Q: What does r2SCAN give for Ac2MgSnS6 (P2_1/c, #14)?
A: The average Bader charge of Mg is 1.70 e, the average Bader charge of Ac is 2.13 e, the average Bader charge of Sn is 1.72 e and the average Bader charge of S is -1.28 e.

Q: What does r2SCAN+U+rVV10 give for FeNF2 (C2/m, #12)?
A: The average Bader charge of Fe is 1.59 e, the average Bader charge of N is 0.00 e and the average Bader charge of F is -0.80 e.

Q: What does r2SCAN+rVV10 give for SrCaPb2Br8 (P2/m, #10)?
A: The average Bader charge of Sr is 1.60 e, the average Bader charge of Ca is 1.57 e, the average Bader charge of Pb is 1.24 e and the average Bader charge of Br is -0.71 e.

Task: estimate the r2SCAN+rVV10 result for GdThTe4 (Imm2, #44).
Answer: average Bader charge of Gd 1.69 e, average Bader charge of Th 1.95 e and average Bader charge of Te -0.91 e

Q: What does r2SCAN+rVV10 give for C4H21NO6 (P21/m)?
A: The average Bader charge of C is 0.17 e, the average Bader charge of H is 0.39 e, the average Bader charge of O is -1.29 e and the average Bader charge of N is -1.12 e.

Task: estimate the r2SCAN result for Mn2Pt9Sn (P4/mmm, #123).
Answer: average Bader charge of Mn 1.13 e, average Bader charge of Pt -0.39 e and average Bader charge of Sn 1.24 e

Q: What does r2SCAN+U+rVV10 give for Cs2NaMoBr6 (Fm-3m, #225)?
A: The average Bader charge of Cs is 0.86 e, the average Bader charge of Na is 0.87 e, the average Bader charge of Mo is 1.57 e and the average Bader charge of Br is -0.69 e.

Task: estimate the r2SCAN result for Rh3Ir4Pt2 (C2/m).
Answer: average Bader charge of Rh 0.15 e, average Bader charge of Ir 0.00 e and average Bader charge of Pt -0.22 e

Task: estimate the r2SCAN result for Sr6BiAl(BO3)6 (R-3, #148).
Answer: average Bader charge of Sr 1.66 e, average Bader charge of Bi 2.03 e, average Bader charge of Al 2.61 e, average Bader charge of B 2.39 e and average Bader charge of O -1.61 e

Q: What does r2SCAN give for Ca2Cu2In (Immm)?
A: The average Bader charge of Ca is 1.33 e, the average Bader charge of Cu is -0.84 e and the average Bader charge of In is -0.99 e.

Task: estimate the r2SCAN result for ScCrIr4Ga2 (P4/mmm, #123).
Answer: average Bader charge of Sc 1.61 e, average Bader charge of Cr 1.11 e, average Bader charge of Ir -1.02 e and average Bader charge of Ga 0.68 e

Q: What does r2SCAN give for Mg2AuGa (P2_1/m, #11)?
A: The average Bader charge of Mg is 1.56 e, the average Bader charge of Au is -2.23 e and the average Bader charge of Ga is -0.89 e.